{"formula": "Cu3MgNi4O12", "sg": "Im-3", "xc": "r2SCAN+U", "interband ε2 (0.5 eV)": 22, "interband ε2 (0.75 eV)": 18, "interband ε2 (1 eV)": 18, "interband ε2 (1.25 eV)": 12, "interband ε2 (1.5 eV)": 10, "interband ε2 (2 eV)": 7.6}
{"formula": "Y6Ga2S3", "sg": "C2/m", "xc": "r²SCAN", "interband ε2 (0.5 eV)": 37, "interband ε2 (0.75 eV)": 30, "interband ε2 (1 eV)": 22, "interband ε2 (1.25 eV)": 17, "interband ε2 (1.5 eV)": 16, "interband ε2 (2 eV)": 11}
{"formula": "Sr2Pt5Ge4", "sg": "Fmmm", "xc": "r²SCAN", "interband ε2 (3 eV)": 8.2, "interband ε2 (5 eV)": 6.5}
{"formula": "V2RhPd", "sg": "P4/mmm", "xc": "r²SCAN", "interband ε2 (0.5 eV)": 51, "interband ε2 (0.75 eV)": 43, "interband ε2 (1 eV)": 36, "interband ε2 (1.25 eV)": 38, "interband ε2 (1.5 eV)": 41, "interband ε2 (2 eV)": 33}
{"formula": "Mn2Al3", "sg": "I4/mmm", "xc": "r²SCAN", "interband ε2 (3 eV)": 16, "interband ε2 (5 eV)": 11}
{"formula": "Cr4RuIr", "sg": "F-43m", "xc": "r²SCAN", "interband ε2 (3 eV)": 22, "interband ε2 (5 eV)": 13}
{"formula": "CaPt2GaGe", "sg": "P4/nmm", "xc": "r²SCAN", "interband ε2 (3 eV)": 6.7, "interband ε2 (5 eV)": 6.5}
{"formula": "La2MgIr4Sb3", "sg": "P-4m2", "xc": "r²SCAN", "interband ε2 (3 eV)": 12, "interband ε2 (5 eV)": 8.2}